DFT results

Within LDA, a bilayer of PtSSe (S-Pt-Se from the bottom) on GaS in AbbA AbC stacking (sites lettered from the bottom, anions in capitals, strained to a common lattice) (remark: not checked against measurements) is found to have a ΔE_stack (reference: AbbA BcA) of 82.56 meV per unit cell, an interlayer separation measured between the facing planes of atoms of 3.666 Å and an electrostatic potential offset between vacuum plateaus (top minus bottom) of 608.8 mV.